DFT results

Thallium dissolved at low concentration in Mn5Si3-type Y$_5$Si$_3$ was studied in r²SCAN, where its heat of solution of thallium on the silicon sublattice equals -1.04 eV, its solution energy of Tl on the Si site at saturation equals 0.31 eV, its change in supercell volume on replacing one silicon atom with thallium equals 11.9 Å³ and its solute–vacancy binding energy of Tl substituting for Si equals 0.06 eV.